DFT results

compound, space group, case, experiment, functional, theoretical band gap [eV]
LaZnPO, R-3m, -, "LaZnPO (phase not stated): optical gap = 1.7 eV (direct allowed; weak absorption tail below 3 eV, assigned with bulk data and calculations, optical absorption)", SCAN+rVV10, 1.40
Ga3AlPAs3, Pmm2, +1.5% uniaxial strain along [010], -, DD-r2SCANH, 1.80
black orthorhombic cesium lead iodide, -, -, -, DD-RSH-CAM, 3.80
Ga5As2Sb3, I-4m2, -, -, HSE06 hybrid DFT, 0.80